formula & space group & functional & remark & net spin moment [μB per atom] \\
\hline
erbium gallium sulfide (Er2GaS) & Cmcm, orthorhombic & r²SCAN & 4f moments left out & 0.0 \\
Ta-W compound TaW4 & R-3m, rhombohedral & r²SCAN & - & 0.0 \\
gallium ruthenium oxide (GaRuO4) & Cmmm, orthorhombic & r²SCAN & - & 0.0 \\
CuIn2S3I & Cm & HSE & - & 0.0 \\
MnTe8S6O29(SO3) & P1 & r²SCAN & the magnetic order is undecided & 0.1 \\
zinc tin sulfide (Zn26SnS27) & F-43m, cubic & r2SCANh & - & 0.0 \\
B2 Ba2 Cd1 O6 & C2/m, monoclinic & HSE & - & 0.0 \\
Ag2 Ga2 Se3 Te1 & C2, monoclinic & r2SCAN+rVV10 & - & 0.0 \\